Computed values

According to r²SCAN, CsTi3O(PO4)(P2O7)2 (Cm) has a strongest infrared line of 1060 cm-1, a strongest infrared line's intensity of 4535 km/mol, a total infrared intensity of 40541 km/mol and a highest polar longitudinal frequency of 1266 cm-1.
According to r²SCAN, KZn2(BO3)Br2 (R32) has a strongest infrared line of 1262 cm-1, a strongest infrared line's intensity of 2811 km/mol, a total infrared intensity of 4171 km/mol and a highest polar longitudinal frequency of 1318 cm-1.
At the r²SCAN+rVV10 and r²SCAN level, BaCaAuBi (F-43m) shows a strongest infrared line of 101 cm-1, a strongest infrared line's intensity of 732 km/mol, a total infrared intensity of 1080 km/mol and a highest polar longitudinal frequency of 143 cm-1.
At the r²SCAN level, eulytite (Bi4Si3O12) shows a strongest infrared line of 886 cm-1, a strongest infrared line's intensity of 6843 km/mol, a total infrared intensity of 19269 km/mol and a highest polar longitudinal frequency of 994 cm-1.
At the r²SCAN+U and HSE06 level, Ag5Ni2F12 (C2/m) shows a strongest infrared line of 373 cm-1, a strongest infrared line's intensity of 1587 km/mol, a total infrared intensity of 3920 km/mol and a highest polar longitudinal frequency of 478 cm-1.
According to r²SCAN, BaP10 (Cmc21) has a strongest infrared line of 98 cm-1, a strongest infrared line's intensity of 105 km/mol, a total infrared intensity of 720 km/mol and a highest polar longitudinal frequency of 484 cm-1.
At the r²SCAN level, Ca2Mg(BO3)2 (C2/m) shows a strongest infrared line of 1314 cm-1, a strongest infrared line's intensity of 2270 km/mol, a total infrared intensity of 7863 km/mol and a highest polar longitudinal frequency of 1440 cm-1.
According to r²SCAN+rVV10 and PBEsol+U, MnSb2Se4 (C2/m) has a strongest infrared line of 108 cm-1, a strongest infrared line's intensity of 560 km/mol, a total infrared intensity of 2956 km/mol and a highest polar longitudinal frequency of 228 cm-1.
At the r²SCAN+U and HSE06 level, CuMn2(PO4)2 (P-1) shows a strongest infrared line of 952 cm-1, a strongest infrared line's intensity of 1962 km/mol, a total infrared intensity of 8135 km/mol and a highest polar longitudinal frequency of 1161 cm-1.
At the r²SCAN and PBEsol+U level, AgPd(SO4)2 (C2/m) shows a strongest infrared line of 861 cm-1, a strongest infrared line's intensity of 4530 km/mol, a total infrared intensity of 10253 km/mol and a highest polar longitudinal frequency of 1238 cm-1.
At the r²SCAN+U and HSE06 level, FeP2TeO8 (P-1) shows a strongest infrared line of 958 cm-1, a strongest infrared line's intensity of 1113 km/mol, a total infrared intensity of 10179 km/mol and a highest polar longitudinal frequency of 1275 cm-1.
At the r²SCAN level, CaTi2O5 (Pbam) shows a strongest infrared line of 292 cm-1, a strongest infrared line's intensity of 1546 km/mol, a total infrared intensity of 12025 km/mol and a highest polar longitudinal frequency of 833 cm-1.
At the r²SCAN level, kyawthuite (BiSbO4) shows a strongest infrared line of 373 cm-1, a strongest infrared line's intensity of 988 km/mol, a total infrared intensity of 5706 km/mol and a highest polar longitudinal frequency of 750 cm-1.
According to r²SCAN, Rb2PtH4 (P42/mnm) has a strongest infrared line of 1668 cm-1, a strongest infrared line's intensity of 1733 km/mol, a total infrared intensity of 3668 km/mol and a highest polar longitudinal frequency of 1732 cm-1.
According to r²SCAN and HSE06, high-pressure cubic PdF2 has a strongest infrared line of 348 cm-1, a strongest infrared line's intensity of 436 km/mol, a total infrared intensity of 689 km/mol and a highest polar longitudinal frequency of 460 cm-1.
At the r²SCAN level, β-BiB3O6 (P21/c) shows a strongest infrared line of 1355 cm-1, a strongest infrared line's intensity of 1330 km/mol, a total infrared intensity of 10347 km/mol and a highest polar longitudinal frequency of 1453 cm-1.
According to r²SCAN+rVV10 and r²SCAN, Be2(BO3)(OH)·H2O (P1) has a strongest infrared line of 2543 cm-1, a strongest infrared line's intensity of 3980 km/mol, a total infrared intensity of 12877 km/mol and a highest polar longitudinal frequency of 3634 cm-1.
According to r²SCAN+U and HSE06, FePdPt2O6 (Cmmm) has a strongest infrared line of 616 cm-1, a strongest infrared line's intensity of 1442 km/mol, a total infrared intensity of 3864 km/mol and a highest polar longitudinal frequency of 728 cm-1.
According to r²SCAN, BaAg2GeF8 (P2/m) has a strongest infrared line of 597 cm-1, a strongest infrared line's intensity of 365 km/mol, a total infrared intensity of 2500 km/mol and a highest polar longitudinal frequency of 635 cm-1.
According to r²SCAN and HSE06, Pr2Mn2O3Se2 (I4/mmm) has a strongest infrared line of 342 cm-1, a strongest infrared line's intensity of 2740 km/mol, a total infrared intensity of 7242 km/mol and a highest polar longitudinal frequency of 544 cm-1.
At the r²SCAN+rVV10 and r²SCAN level, Sr4BiPO (I4mm) shows a strongest infrared line of 331 cm-1, a strongest infrared line's intensity of 1167 km/mol, a total infrared intensity of 3642 km/mol and a highest polar longitudinal frequency of 366 cm-1.
According to PBEsol+U, Ho5Re2O12 (C2/m) has a strongest infrared line of 332 cm-1, a strongest infrared line's intensity of 2681 km/mol, a total infrared intensity of 15968 km/mol and a highest polar longitudinal frequency of 836 cm-1.
At the r²SCAN level, γ-KNO3 shows a strongest infrared line of 1373 cm-1, a strongest infrared line's intensity of 1826 km/mol, a total infrared intensity of 2029 km/mol and a highest polar longitudinal frequency of 1465 cm-1.
According to r²SCAN+rVV10 and r²SCAN, BaAgBSe3 (C2/m) has a strongest infrared line of 737 cm-1, a strongest infrared line's intensity of 817 km/mol, a total infrared intensity of 1841 km/mol and a highest polar longitudinal frequency of 766 cm-1.
At the r²SCAN level, YNbPt2Sn2 (Pmn21) shows a strongest infrared line of 167 cm-1, a strongest infrared line's intensity of 147 km/mol, a total infrared intensity of 914 km/mol and a highest polar longitudinal frequency of 235 cm-1.
At the r²SCAN level, BiSc(BO3)2 (R-3) shows a strongest infrared line of 1206 cm-1, a strongest infrared line's intensity of 6593 km/mol, a total infrared intensity of 11805 km/mol and a highest polar longitudinal frequency of 1354 cm-1.
At the r²SCAN+rVV10 and r²SCAN level, SrH4P2O6 (P-1) shows a strongest infrared line of 3256 cm-1, a strongest infrared line's intensity of 2202 km/mol, a total infrared intensity of 9677 km/mol and a highest polar longitudinal frequency of 3303 cm-1.
According to r²SCAN and PBEsol+U, KPuP2S7 (P21/c) has a strongest infrared line of 464 cm-1, a strongest infrared line's intensity of 463 km/mol, a total infrared intensity of 3145 km/mol and a highest polar longitudinal frequency of 631 cm-1.
According to r²SCAN and HSE06, BaAgF4 (I4/mcm) has a strongest infrared line of 394 cm-1, a strongest infrared line's intensity of 386 km/mol, a total infrared intensity of 1289 km/mol and a highest polar longitudinal frequency of 483 cm-1.
At the r²SCAN level, KTlO (C2/m) shows a strongest infrared line of 222 cm-1, a strongest infrared line's intensity of 525 km/mol, a total infrared intensity of 1222 km/mol and a highest polar longitudinal frequency of 446 cm-1.
According to r²SCAN, LiBr·H2O (Cmcm) has a strongest infrared line of 3538 cm-1, a strongest infrared line's intensity of 967 km/mol, a total infrared intensity of 3343 km/mol and a highest polar longitudinal frequency of 3577 cm-1.
According to r²SCAN, Ba(ClO3)2 (Fdd2) has a strongest infrared line of 905 cm-1, a strongest infrared line's intensity of 1235 km/mol, a total infrared intensity of 3834 km/mol and a highest polar longitudinal frequency of 1079 cm-1.